Computed values

When a neutral Mg monovacancy (V(Mg)) in Mg2HgS3 (space group Fdd2) (site 8a at 0 0 0, Mg-rich) is calculated with r2SCAN, the formation energy is 5.43 eV.
When a neutral Ta vacancy in AlTaO4 (space group C2/m) (Ta-rich) is calculated with r2SCAN, the formation energy is 15.51 eV.
We ran r2SCAN on a neutral As monovacancy (v(As)) in vanadium arsenide (space group Cmcm) (As-rich) and found that its formation energy is 3.49 eV.
We ran r2SCAN on a neutral Na monovacancy (V(Na)) in NaHf2(AsO4)3 (space group R-3c) (Na-rich) and found that its formation energy is 5.72 eV.
When a neutral Sb monovacancy (V(Sb)) in Ca2MnSbO6 (space group P2_1/m) (Sb-rich) is calculated with r²SCAN+U, the formation energy is 6.42 eV.
We ran r2SCAN on a neutral Au monovacancy (V(Au)) in Sc2Mg2Cu2AuZn (space group P-4m2) (Au-rich) and found that its formation energy is 2.08 eV.
When a neutral Ge monovacancy (V(Ge)) in GeAs4Te7 (space group P-3m1) (Ge-rich) is calculated with r²SCAN+rVV10, the formation energy is -0.12 eV.
When a neutral Sr vacancy in SrRuO4 (space group I41/a) (Sr-rich) is calculated with r2SCAN, the formation energy is 7.95 eV.
We ran r²SCAN+rVV10 on a neutral Bi monovacancy (V(Bi)) in nevskite (bismuth monoselenide) (site 2d at 1/3 2/3 0.28, Bi-rich) and found that its formation energy is 1.12 eV.
We ran r2SCAN on a neutral Ba monovacancy (V(Ba)) in Ba3In(BO3)3 (space group R-3) (Ba-rich) and found that its formation energy is 9.73 eV.
When a neutral Ge vacancy in Ti4Cr2Ge5 (space group Ibam) (site 8j at 0.1 0.57 0, Ge-rich) is calculated with r2SCAN, the formation energy is 1.97 eV.
We ran r2SCAN on a neutral Ho monovacancy (V(Ho)) in Ho2In (space group P6_3/mmc) (site 2a at 0 0 0, Ho-rich) and found that its formation energy is 1.22 eV.
We ran r2SCAN on a neutral O monovacancy (V(O)) in γ-dicalcium silicate (site 8d at 0.16 0.56 0.3, O-rich) and found that its formation energy is 6.36 eV.
When a neutral Hf vacancy in HfZr4N4 (space group I4/m) (Hf-rich) is calculated with r2SCAN, the formation energy is 2.63 eV.
We ran r2SCAN on a neutral W monovacancy (V(W)) in W7Mo (space group Im-3m) (site 8c at 0.25 0.25 0.25, W-rich) and found that its formation energy is 3.50 eV.
When a neutral O monovacancy (V(O)) in Ti9SnO20 (space group C2/m) (site 4i at 0.06 0 0.25, O-rich) is calculated with r2SCAN, the formation energy is 4.18 eV.
When a neutral Bi vacancy in Bi2Mg4O9 (space group P-3c1) (Bi-rich) is calculated with r2SCAN, the formation energy is 7.68 eV.
We ran r2SCAN on a neutral Ge vacancy in C54 TiGe2 (space group Fddd) (Ge-rich) and found that its formation energy is 1.47 eV.
When a neutral Rh vacancy in L12 TaRh3 (space group Pm-3m) (Rh-rich) is calculated with r2SCAN, the formation energy is 2.98 eV.
We ran r2SCAN on a neutral Y monovacancy (V(Y)) in CaYPd4Al2 (space group P-6m2) (Y-rich) and found that its formation energy is 3.82 eV.
When a neutral Ba monovacancy (V(Ba)) in Ba3In2P4 (space group C2/c) (site 4e at 0 0.1 0.25, Ba-rich) is calculated with r²SCAN+rVV10, the formation energy is 4.80 eV.
We ran r2SCAN on a neutral O monovacancy (V(O)) in B-type dysprosium oxide (site 2a at 0 0 0, O-rich) and found that its formation energy is 6.86 eV.
We ran r2SCAN on a neutral Ta monovacancy (V(Ta)) in calciotantite (CaTa4O11) (site 6g at 0.64 0 0, Ta-rich) and found that its formation energy is 15.45 eV.
When a neutral S monovacancy (V(S)) in FeNb4S8 (space group P6_3/mmc) (site 4f at 1/3 2/3 0.12, S-rich) is calculated with r2SCAN, the formation energy is 3.36 eV.
When a neutral B vacancy in RuB (space group P-6m2) (B-rich) is calculated with r2SCAN, the formation energy is 1.66 eV.
When a neutral Ga vacancy in In3GaO6 (space group R-3) (site 3a at 0 0 0, Ga-rich) is calculated with r2SCAN, the formation energy is 9.81 eV.
When a neutral Sr monovacancy (V(Sr)) in cubic SRO (Sr-rich) is calculated with r2SCAN (remark: Another defect let the crystal relax to a form that is 22 meV per atom lower, so the crystal is unstable at 0 K, and these numbers are for the undistorted form), the formation energy is 5.81 eV.
We ran r2SCAN on a neutral Ba monovacancy (V(Ba)) in barium metatantalate (space group P-31m) (Ba-rich) and found that its formation energy is 11.95 eV.
When a neutral Sn monovacancy (V(Sn)) in TiSn2O4 (space group P4_2/mbc) (Sn-rich) is calculated with r2SCAN, the formation energy is 2.91 eV.
We ran r2SCAN on a neutral Mn monovacancy (V(Mn)) in CsCl-type MnRh (Mn-rich) and found that its formation energy is 2.58 eV.
When a neutral O vacancy in quartz-type BPO4 (space group P3121) (site 6c at 0.12 0.72 0.78, O-rich) is calculated with r2SCAN, the formation energy is 5.07 eV.
We ran r²SCAN+rVV10 on a neutral O monovacancy (V(O)) in brucite (magnesium hydroxide) (O-rich) and found that its formation energy is 4.28 eV.